Simulation summary

Crystal; System; Theory; Result
cubic perovskite SrSnO3; hole carriers; r²SCAN with spin–orbit coupling; "S (600 K, doping 1e+18 cm⁻³) 800 uV/K; S (600 K, doping 1e+19 cm⁻³) 602 uV/K; S (600 K, doping 1e+20 cm⁻³) 404 uV/K; S (600 K, doping 1e+21 cm⁻³) 210 uV/K"
chalcopyrite BeGeP2; -; DFT-r2SCAN; "rms atomic displacement of beryllium per Cartesian direction at 298 K 0.086 Å; rms atomic displacement of germanium per Cartesian direction at 298 K 0.073 Å; rms atomic displacement of phosphorus per Cartesian direction at 298 K 0.074 Å"